Calculations on Sn2Pb2SSe2Te [Pmm2] with optB86b-vdW (remark: doubtful: the cell and its end members may not have kept one structure) yield a formation energy referenced to the Pmm2 phases of Pb4SSe2Te and Sn4SSe2Te of 8.452 meV per atom.
With PET-OMat-S (machine-learned potential), we obtain for SnPb3SSe2Te [Pmm2] (remark: doubtful: the cell and its end members may not have kept one structure) a formation energy referenced to the Pmm2 phases of Pb4SSe2Te and Sn4SSe2Te of -0.390 meV per atom.